CdTe in F-43m, Na on Cd's site at the intrinsic stacking fault on (111), charge state -1
functional: PBEsol on r2SCAN geometries
remark: not checked against measurements
segregation energy (on the site nearest the fault plane, negative if bound, from the side of the polar fault on which the guest's energy is lower): -0.010 eV
segregation energy (on the lowest site near the fault, negative if bound, from the side of the polar fault on which the guest's energy is lower): -0.012 eV

Ce-doped o-ZrO<sub>2</sub> (Pca2₁) at 12.5% of the cation sites, with the dopants layered in successive adjacent cation planes perpendicular to b, mechanically free, Zr<sub>28</sub>Ce<sub>4</sub>O<sub>64</sub> cell, homogeneous polarization reversal along the pathway through the tetragonal polymorph
functional: HSE06 on r2SCAN+rVV10 geometries
remark: not checked against measurements
switching barrier: 21.4 meV per formula unit

the reaction acac* + CH3CH2OH* → Hacac* + CH3CH2O* on Mo(110), Hacac: acetylacetone (enol), acac: acetylacetonate
functional: optB88-vdW//rev-vdW-DF2
remark: not checked against measurements
reaction energy (each species adsorbed separately): -0.27 eV

the gas-phase dissociation Ti(C5Me5)(OMe)2 → Ti(OMe)2 + C5Me5
functional: r2SCAN-D4//ωB97X-D3(BJ)
remark: not checked against measurements
bond dissociation energy at 0 K: 3.79 eV

interface model of orthorhombic Hf<sub>0.5</sub>Zr<sub>0.5</sub>O<sub>2</sub>(100) on a-SiO<sub>2</sub>, O atom (bonded to 2 Si at 1.60 to 1.63 Å with an angle of 139°; 2.0 Å into the amorphous SiO2 from the interface) in a stack
functional: HSE06 ΔSCF
remark: atoms' shifts narrowly missed their lab check; one small model of the interface; the alloy is an ordered stand-in; includes this model's interface dipole
core-level O 1s binding-energy shift (relative to the mean line inside the orthorhombic Hf0.5Zr0.5O2): 1.05 eV

low-density amorphous structure of InGaZnO<sub>4</sub> at 5.53 grams per cubic centimetre, Zn atom (bonded to 5 O at 1.92 to 2.35 Å), defect-free, melt-quenched sample 3
functional: r2SCAN
remark: such values missed their lab check; a learned potential made the glass
quadrupole coupling C_Q of ⁶⁷Zn: 15.3 MHz
field-gradient asymmetry η: 0.65

free-standing (010) slab of antipolar orthorhombic (Pbca) ZrO<sub>2</sub> with 6 cation layers, Miller indices refer to a 10.1 × 5.3 × 5.1 Å cell, 2 O per 51 Å² cell on each surface replaced by 2 F each
functional: PBEsol on r2SCAN+rVV10 geometries
remark: not checked against measurements
surface energy (mean of both faces, relative to the crystal and free HF and H2O at 0 K): -0.1 J/m2
energy relative to the bulk monoclinic (P21/c) phase and free HF and H2O at 0 K: 27.4 meV per cation
energy of the crystal that it was cut from relative to the bulk monoclinic (P21/c) phase: 41.0 meV per cation
energy change from the bare film (per O replaced by 2 F, taking up HF and giving off H2O, negative if favorable): -2.599 eV
magnitude of the difference between its faces' vacuum levels: 0.00 eV

gaseous AgMe, name: methylsilver
functional: ωB97X-D3(BJ)
Ag-C distance: 2.091 Å